Simulation summary

monoclinic TlCaTiBr<sub>6</sub> (space group C2/c, no. 15) was studied in r2SCAN+U+rVV10, where its magnetic moment equals 0.11 μB per atom.
Within r²SCAN, tetragonal NiPt<sub>8</sub> (space group I4/mmm, no. 139) is found to have a plasma frequency of 6.33 eV, a rms Fermi velocity of 4.71 ×10⁵ m/s, a resistivity times mean free path of 6.58 ×10⁻¹⁶ Ω m², a lowest plasma frequency of 6.24 eV, a highest plasma frequency of 6.52 eV and a resistivity times mean free path along best axis of 6.28 ×10⁻¹⁶ Ω m².
Within r²SCAN, tetragonal Ba<sub>3</sub>LaO<sub>4</sub> (space group I4/mmm, no. 139) is found to have a states at the Fermi level of 0.23 per eV per atom.
Within r²SCAN, tetragonal Co<sub>3</sub>PtAl<sub>4</sub> (space group P4/mmm, no. 123) is found to have a formation energy of -0.68 eV per atom.
Within r2SCAN+rVV10, orthorhombic CaLaAgTeSe<sub>2</sub> (space group Cmcm, no. 63) is found to have a mean Bader charge (Ag) of 0.00 e, a mean Bader charge (Ca) of 1.52 e, a mean Bader charge (La) of 1.79 e, a mean Bader charge (Te) of -0.99 e and a mean Bader charge (Se) of -1.16 e.
LuRh3B2 (space group P6/mmm) was studied in r²SCAN, where its electrons per atom (filled shells, Lu 5d) equals 2.0, its band centre from the Fermi level (filled shells, Lu 5d) equals -3.09 eV, its electrons per atom (filled shells, Lu 4f) equals 14, its band centre from the Fermi level (filled shells, Lu 4f) equals -5.00 eV, its electrons per atom (filled shells, Rh 4d) equals 8.2 and its band centre from the Fermi level (filled shells, Rh 4d) equals -3.38 eV.
Within HSE06, tetragonal LiAgBr<sub>2</sub> (space group P-4m2, no. 115) is found to have a theoretical least direct gap of 3.68 eV and a theoretical band gap with spin-orbit coupling of 3.62 eV.
Within r²SCAN, monoclinic Ag<sub>2</sub>Ga<sub>2</sub>GeO<sub>6</sub> (space group C2/m, no. 12) is found to have a hole mass (at 22° from a) of 1.5 m_e, a hole mass (along b) of 1.9 m_e and a hole mass (at 10° from [101]) of 3.6 m_e.
Within r²SCAN, tetragonal La<sub>2</sub>MgIr<sub>4</sub>Ge<sub>3</sub> (space group P-4m2, no. 115) is found to have a unscreened plasma energy of free electrons of 3.70 eV, a least unscreened plasma energy over polarisations of 3.31 eV, a lowest plasmon of 15.78 eV, a sunlight absorbed by an opaque piece of 48 %, a daylight through a 10 nm film of 24 % and a width of hyperbolic range of 0.00 eV.
monoclinic Rb<sub>3</sub>KAu<sub>2</sub>Bi<sub>2</sub> (space group Pm, no. 6) was studied in r2SCAN+rVV10, where its electron density of states mass equals 0.35 m_e, its effective density of conduction states at 300 K equals 5.2e+18 per cm³, its distance to the next conduction band equals 0.14 eV, its hole mass equals 2.0 m_e, its hole density of states mass equals 3.8 m_e and its effective density of valence states at 300 K equals 1.9e+20 per cm³.
Ca6PdBi2 (space group P-62m) was studied in r2SCAN+rVV10, where its states at the Fermi level equals 0.45 per eV per atom.
Within r²SCAN, Ca2Pt4Ga3Bi (space group P-4m2) is found to have a mean Bader charge (Ca) of 1.47 e, a mean Bader charge (Pt) of -1.15 e, a mean Bader charge (Ga) of 0.46 e and a mean Bader charge (Bi) of 0.27 e.
Within r2SCAN+rVV10, monoclinic La<sub>4</sub>Sb<sub>2</sub>N<sub>2</sub>Se (space group C2/m, no. 12) is found to have a resistivity times mean free path along worst axis of 201 ×10⁻¹⁶ Ω m².
trigonal V<sub>2</sub>(OH)<sub>2</sub>BrCl (space group P3m1, no. 156) was studied in r2SCAN+U+rVV10, where its mean Bader basin volume (V) equals 11.2 Å³, its mean Bader basin volume (O) equals 15.3 Å³, its mean Bader basin volume (H) equals 2.3 Å³, its mean Bader basin volume (Br) equals 27.5 Å³ and its mean Bader basin volume (Cl) equals 24.5 Å³.
cubic ScZrRuRh (space group F-43m, no. 216) was studied in r²SCAN, where its plasma frequency equals 3.74 eV, its rms Fermi velocity equals 5.35 ×10⁵ m/s and its resistivity times mean free path equals 20.2 ×10⁻¹⁶ Ω m².
rhombohedral FrPt<sub>2</sub>Te<sub>3</sub> (space group R-3m, no. 166) was studied in r2SCAN+rVV10, where its theoretical band gap equals 0.80 eV.
tetragonal CaWO<sub>4</sub> (space group I4<sub>1</sub>/amd, no. 141) was studied in r2SCAN shifted to the HSE06 gap, where its onset of direct absorption at 1 per μm equals 6.20 eV, its theoretical onset above band gap equals 0.18 eV, its onset of direct absorption at 10 per μm equals 6.62 eV, its direct absorption at 589 nm equals 0.00 per μm and its efficiency of an ideal solar cell 0.5 μm thick by direct absorption equals 0.0 %.
Within HSE06, monoclinic LiCa<sub>2</sub>ReN<sub>4</sub> (space group P2<sub>1</sub>/m, no. 11) is found to have a theoretical band gap of 2.73 eV.
CuReCl6 (space group C2/m) was studied in r2SCAN+rVV10, where its field gradient Vzz (Cu) equals -13.4 ×10²¹ V/m², its field gradient's asymmetry (Cu) equals 0.13, its quadrupole coupling size (Cu) equals 71.4 MHz, its highest NQR line (Cu) equals 35.8 MHz, its field gradient Vzz (Re) equals -10.2 ×10²¹ V/m² and its field gradient's asymmetry (Re) equals 0.92.
tetragonal CrNi<sub>9</sub>Zn<sub>2</sub> (space group P4/mmm, no. 123) was studied in r²SCAN, where its theoretical band gap equals 0.00 eV.
Within r2SCAN+rVV10, rhombohedral Rb<sub>3</sub>K<sub>3</sub>MgCl<sub>8</sub> (space group R-3m, no. 166) is found to have a nearest neighbours (Mg–Cl) of 2.56 Å, a nearest neighbours (K–Cl) of 3.08 Å and a nearest neighbours (Rb–Cl) of 3.21 Å.
orthorhombic Ca<sub>3</sub>In<sub>2</sub>Sn<sub>3</sub> (space group Cmcm, no. 63) was studied in r²SCAN, where its electrons per atom (filled shells, Sn 5p) equals 3.3 and its band centre from the Fermi level (filled shells, Sn 5p) equals -2.49 eV.
monoclinic PSe (space group P2<sub>1</sub>/c, no. 14) was studied in r2SCAN+rVV10, where its elastic constant (C11) equals 18.5 GPa, its elastic constant (C12) equals 7.5 GPa, its elastic constant (C13) equals 6.1 GPa, its elastic constant (C22) equals 68.5 GPa, its elastic constant (C23) equals 5.5 GPa and its elastic constant (C33) equals 19.5 GPa.
tetragonal Nb<sub>6</sub>PdPt (space group I4/mmm, no. 139) was studied in r²SCAN, where its formation energy equals -0.23 eV per atom.
Within r²SCAN, K2AgAsO4 (space group I-4) is found to have a formation energy of -1.49 eV per atom.
orthorhombic CmWN<sub>3</sub> (space group Ama2, no. 40) was studied in r²SCAN, where its formation energy equals -1.08 eV per atom.
Within r²SCAN, SrPd6Si4 (space group P-6m2) is found to have a nearest neighbours (Pd–Si) of 2.44 Å and a nearest neighbours (Sr–Pd) of 3.17 Å.
Within r²SCAN, monoclinic Zr<sub>3</sub>Au<sub>4</sub>Zn<sub>2</sub> (space group C2/m, no. 12) is found to have a states at the Fermi level of 0.33 per eV per atom.
Within r2SCAN+rVV10, monoclinic Cs<sub>2</sub>DyTmSe<sub>4</sub> (space group P2/m, no. 10) is found to have a mean Bader charge (Cs) of 0.77 e, a mean Bader charge (Dy) of 1.90 e, a mean Bader charge (Tm) of 1.92 e and a mean Bader charge (Se) of -1.34 e.
monoclinic Y<sub>2</sub>Sc<sub>3</sub>S<sub>6</sub> (space group C2/m, no. 12) was studied in r²SCAN, where its elastic constant (C11) equals 150 GPa, its elastic constant (C12) equals 40.7 GPa, its elastic constant (C13) equals 55.4 GPa, its elastic constant (C22) equals 153 GPa, its elastic constant (C23) equals 55.7 GPa and its elastic constant (C33) equals 141 GPa.
Within r²SCAN, CsMgPO4·6H2O (space group F-43m) is found to have an electron density of states mass of 0.51 m_e, an effective density of conduction states at 300 K of 9.2e+18 per cm³, a distance to the next conduction band of 2.27 eV, a hole mass of 4.5 m_e, a hole density of states mass of 12 m_e and an effective density of valence states at 300 K of 1.1e+21 per cm³.
hexagonal Ba<sub>3</sub>CrS<sub>5</sub> (space group P6<sub>3</sub>/mcm, no. 193) was studied in r²SCAN, where its spin polarisation of current equals -3 %.